Simulation summary

- MgHgSe2 in P21/m: r2SCAN+rVV10 shifted to the HSE06 gap n_∞ 2.80, high-frequency dielectric constant 7.81, refractive index at 589 nm 3.21, birefringence Δn at long wavelengths 0.834, birefringence Δn at 589 nm 1.352, direct-transition absorption onset at α = 1 × 10⁴ cm⁻¹ 1.42 eV
- rhombohedral Bi2Se2S in R3m, #160: r2SCAN shifted to the HSE06 gap + SOC n_∞ 4.37, high-frequency dielectric constant 19.1, refractive index at 589 nm 5.23, birefringence Δn at long wavelengths 0.422, birefringence Δn at 589 nm 0.213, direct-transition absorption onset at α = 1 × 10⁴ cm⁻¹ 0.55 eV
- Pb2Mn3O8 in C2/m: r2SCAN+U+rVV10 shifted to the HSE06 gap n_∞ 2.51, high-frequency dielectric constant 6.28, refractive index at 589 nm 2.75, birefringence Δn at long wavelengths 0.090, birefringence Δn at 589 nm 0.102, direct-transition absorption onset at α = 1 × 10⁴ cm⁻¹ 2.32 eV
- TbH2I in R-3m: r2SCAN+rVV10 shifted to the HSE06 gap n_∞ 2.42, high-frequency dielectric constant 5.84, refractive index at 589 nm 2.61, birefringence Δn at long wavelengths 0.087, birefringence Δn at 589 nm 0.188, direct-transition absorption onset at α = 1 × 10⁴ cm⁻¹ 2.66 eV
- rhombohedral CoLi3Na3Cl8 in R-3m, #166: r2SCAN+U shifted to the HSE06 gap n_∞ 1.66, high-frequency dielectric constant 2.75, refractive index at 589 nm 1.68, birefringence Δn at long wavelengths 0.004, birefringence Δn at 589 nm 0.004, V-number 48
- orthorhombic CuSrBaO3 in Imm2, #44: r2SCAN shifted to the HSE06 gap n_∞ 2.19, high-frequency dielectric constant 4.79, refractive index at 589 nm 2.38, birefringence Δn at long wavelengths 0.700, birefringence Δn at 589 nm 1.072, direct-transition absorption onset at α = 1 × 10⁴ cm⁻¹ 3.23 eV
- monoclinic OsLiNa4O6 in C2/m, #12: r2SCAN shifted to the HSE06 gap n_∞ 2.30, high-frequency dielectric constant 5.29, refractive index at 589 nm 1.75, birefringence Δn at long wavelengths 0.256, birefringence Δn at 589 nm 1.267, direct-transition absorption onset at α = 1 × 10⁴ cm⁻¹ 1.63 eV
- tetragonal WFr3F8 in I-42m, #121: r2SCAN+U shifted to the HSE06 gap n_∞ 1.64, high-frequency dielectric constant 2.68, refractive index at 589 nm 1.66, birefringence Δn at long wavelengths 0.016, birefringence Δn at 589 nm 0.017, V-number 56
- monoclinic CdTlBr2F in P21/m, #11: r2SCAN+rVV10 shifted to the HSE06 gap n_∞ 1.98, high-frequency dielectric constant 3.93, refractive index at 589 nm 2.04, birefringence Δn at long wavelengths 0.050, birefringence Δn at 589 nm 0.055, V-number 22
- monoclinic NiSbP2O8 in P21/m, #11: r2SCAN+U shifted to the HSE06 gap n_∞ 2.70, high-frequency dielectric constant 7.28, birefringence Δn at long wavelengths 1.696, birefringence Δn at 589 nm 1.771, direct-transition absorption onset at α = 1 × 10⁴ cm⁻¹ 1.10 eV, computed onset energy in excess of the band gap E_g 0.05 eV
- tetragonal TiCs4S4 in P42/nmc, #137: r2SCAN+rVV10 shifted to the HSE06 gap n_∞ 1.96, high-frequency dielectric constant 3.83, refractive index at 589 nm 2.05, birefringence Δn at long wavelengths 0.012, birefringence Δn at 589 nm 0.014, V-number 14
- monoclinic VMn2Tl2Se4 in C2/m, #12: r2SCAN shifted to the HSE06 gap n_∞ 2.79, high-frequency dielectric constant 7.79, refractive index at 589 nm 3.12, birefringence Δn at long wavelengths 0.056, birefringence Δn at 589 nm 0.051, direct-transition absorption onset at α = 1 × 10⁴ cm⁻¹ 2.27 eV